DFT results

Ga dangling bond (backed by three N) with added F near the interface of SiO2 on the polar faces of GaN, 0.6 Å from the SiO₂/Ga-face GaN(0001) interface (interface 1), on the GaN side; HISS (remark: one site in one model; shallow levels aren't counted; a lower structure may be missing); thermodynamically stable charge state for all Fermi levels in the GaN gap 0.00 e